First-principles data

- cubic ordered CdS₀.₇₅Se₀.₂₅ (P4̄3m), +2% [110] uniaxial strain: LDA+SOC computed band gap 0.48 eV
- tetragonal Pb₂ZrTiO₆ (PZT 50/50) (P4mm): GW (G0W0 from PBE) computed band gap 2.96 eV
- monoclinic ScLaSi₂O₇ (C2), at 4 GPa: DFT-PBEsol mean electron effective mass 2.00 m_e
- Hf3ZrN2 (Amm2), +1.5% biaxial strain in the (100) plane: SevenNet-l3i5 (machine-learned potential) volume 16.0 Å³/atom
- half-Heusler NiTiSi, +0.8% [111] uniaxial strain: DFT-PBE (remark: without LO-TO splitting) highest zone-center phonon frequency 328 cm-1
- hexagonal ordered Sn₀.₅Ge₀.₅ (P6₃mc), -1.6% [112̄0] uniaxial strain: DFT-r2SCAN (remark: without LO-TO splitting) highest zone-center phonon frequency 240 cm-1
- monoclinic CrHf₃N₄ (C2/m): DFT-PBE net magnetic moment 0.10 μB/atom
- rhombohedral NbTaLi₂O₆ (R3̄), at 12 GPa: DFT-PBEsol mean electron effective mass 0.63 m_e
- Na3As-type sodium antimonide: DFT-r2SCAN computed smallest direct gap 0.986 eV; vs measured: band gap 1.1 eV (hexagonal, Na3As type, n-type)
- tetragonal Na₃Cl₂Br (I4/mmm), (110)-plane biaxial strain: +2%: DFT-PBE volume 25.2 Å³/atom
- monoclinic ordered Sc₀.₈In₀.₂N (C2/m), (001)-plane biaxial strain: -1%: DFT-r2SCAN hole mass (harmonic mean over directions) 0.560 m_e, energy relative to the unstrained cell 3.553 meV/atom, mean in-plane stress, positive in tension -4.613 GPa
- monoclinic ordered Ga₀.₅Al₀.₅P (Cm): DFT-r2SCAN volume 20.4 Å³/atom